Simulation summary

EuRh2Ge2(100) surface (I4/mmm), 6.2 Å thick film
functional: MACE-MPA-0 (machine-learned potential)
specific surface energy: 1.24 J m⁻²

Ta2Co2Al(100) surface (P4/mbm), 13.6 Å thick film
functional: PBEsol
specific surface energy: 2.90 J m⁻²

K2CaSn2S4 (C2/m), (100) surface, 13.0 Å film
functional: WC
remark: doubtful: it includes the strain energy of another functional's geometry
specific surface energy: 0.32 J m⁻²

MgCd2HgTe4 (P3m1), (11-20) surface, 11.5 Å film
functional: PBEsol
specific surface energy: 0.23 J m⁻²